{"formula": "Si(110) covered with hydrogen except at the reacting site", "case": "gain peak (mostly the Si-H stretch of SiH bonded to three Si) in the infrared difference spectrum (after less before, reacting groups only, field normal to the surface, 20 cm-1 line width) of the step SiH2Cl* → SiH* + HCl(g) (at two bonded surface atoms (Si-SiH2Cl and Si-H)), slab model with a cell area of 1.3 nm²", "xc": "r²SCAN+rVV10", "remark": "not checked against measurements; this method's intensities are noisy on Si and Ge, and weak ones by twofold or more; the product may have lower forms", "gain in integrated IR intensity per cell, taken as that of one line of matching height [km/mol]": 1.5}
{"formula": "Q³ α-cristobalite SiO2(101) surface (4.9 SiOH nm⁻²)", "case": "gain peak (mostly the symmetric C-H stretch of CH2 bonded to two C) in the infrared difference spectrum (after less before, reacting groups only, field normal to the surface, 20 cm-1 line width) of the step O-H* + Ru(EtCp)(dmpd) → O-Ru(EtCp)* + Hdmpd (dmpd = 2,4-dimethylpentadienyl), slab model with a cell area of 1.6 nm²", "xc": "r²SCAN+rVV10", "remark": "not checked against measurements; the product may have lower forms", "gain in integrated IR intensity per cell, taken as that of one line of matching height [km/mol]": 23}